First-principles data

hexagonal Co₁₃Rh₃ intermetallic in #187
functional: DFT-r2SCAN
net magnetic moment μ: 1.7 Bohr magnetons per atom

trigonal HfZrCS in #164
functional: DFT-r2SCAN
reflectance (λ = 450 nm): 40 %
reflectance (λ = 550 nm): 45 %
reflectance (λ = 633 nm): 50 %
reflectance (λ = 650 nm): 53 %

monoclinic sodium manganese zirconium sulfide Na₂MnZr₂S₆ in #12
functional: r2SCAN shifted to the HSE06 gap
refractive index along c* at a wavelength of 589 nm: 2.42
real part of the refractive index for E ∥ a at 589 nm: 2.92
refractive index nb at 589 nm: 3.10

orthorhombic NiCuZn₂ intermetallic in #65
functional: DFT-r2SCAN
average volume of nickel atoms by Bader partitioning: 12.5 Å³
average volume of copper atoms by Bader partitioning: 12.1 Å³
average volume of zinc atoms by Bader partitioning: 11.7 Å³

triclinic C₁₈H₁₈N₈Pd in #2
functional: r2SCAN+rVV10
me* (DOS): 4.0 m₀
NC (300 K): 2e+20 cm⁻³
ΔE to next CB: 0.26 eV
mh*: 11 m₀
hole density-of-states effective mass: 8.3 m₀
valence-band effective DOS at 300 K: 6e+20 cm⁻³

orthorhombic bismuth palladium oxide BiPd₃O₆ in #65
functional: DFT-r2SCAN
shear modulus: 59.0 GPa
tensile modulus: 160 GPa
Poisson's ratio: 0.36
D_calc: 8.37 g/cm3
B: 182 GPa
AU: 0.48

tetragonal ScRh₄ZnGa₂ intermetallic in #123
functional: DFT-r2SCAN
ε2^inter(3 eV): 15
ε2^inter(5 eV): 9.4

LaAuGa3 in I4mm
functional: DFT-r2SCAN
shear modulus: 40.2 GPa
tensile modulus: 105 GPa
Poisson's ratio: 0.30
D_calc: 8.81 g/cm3
B: 88.9 GPa
AU: 0.28